First-principles data

## ordered AlP₀.₂As₀.₈ (No. 160)
MS2 results
m_e*: 0.33 m_0

## SnGeSi22 (P1)
r2SCAN meta-GGA results
m_e*: 0.27 m_0

## RbCaCl3 (Pm-3m)
DFT-LDA results
m_e*: 0.40 m_0

## MgHgZnTe₃ (No. 156)
DFT (PBE) results
m_e*: 0.07 m_0

## Sr2HfTiO6 (P4mm)
DFT (PBEsol) results
m_e*: 0.64 m_0

## SnHfSiO6 (P2)
DFT (PBEsol) results
m_e*: 0.83 m_0

## Mg₂CdZnO₄ (No. 156)
PBE+D3 results
m_e*: 0.23 m_0

## HfPtS₄ (No. 10)
DFT (PBEsol) results
remark: doubtful: the cell's symmetry or starting geometry may have kept it from a lower structure
m_e*: 0.42 m_0

## HfTiZr2O8 (P1)
r2SCAN meta-GGA results
remark: doubtful
m_e*: 4.38 m_0

## YInSc₃N₅ (No. 8)
DFT (PBEsol) results
m_e*: 0.37 m_0

## Pb5S2Se3 (C2/m)
r2SCAN+rVV10 results
remark: doubtful
m_e*: 0.16 m_0

## In₄AlGa₃N₈ (No. 6)
DFT (PBE) results
m_e*: 0.07 m_0

## CsNiCl₃ (No. 194)
r2SCAN meta-GGA results
remark: doubtful
m_e*: 3.93 m_0

## CsK3I2Br2 (I4/mmm)
vdW-DF results
m_e*: 0.37 m_0

## Mg₂HfZrTi₂O₁₀ (No. 8)
LDA+U results
remark: doubtful
m_e*: 3.23 m_0

## HfZr3Se2S6 (C2)
r2SCAN meta-GGA results
m_e*: 0.23 m_0

## beta-InSe, two-dimensional crystal, 2 ML
PBE+D3(BJ) results
m_e*: 0.16 m_0

## ordered W₀.₅Mo₀.₅O₃ (No. 6)
optB86b-vdW results
remark: doubtful
m_e*: 0.85 m_0

## BiSbTe₃ (No. 160), two-dimensional crystal, 1 ML
SCAN results
m_e*: 0.10 m_0

## Ga₆P₃SbAs₂ (No. 6)
DFT (PBEsol) results
m_e*: 0.06 m_0

## YScTa₂O₈ (No. 3)
WC results
remark: doubtful
m_e*: 1.75 m_0

## In2TeSe (Pmn21)
DFT (PBE) results
m_e*: 0.19 m_0

## InGa₅Te₅Se (No. 8)
PBE+D3(BJ) results
m_e*: 0.16 m_0

## MgCdZn6O8 (Cm)
r2SCAN meta-GGA results
m_e*: 0.20 m_0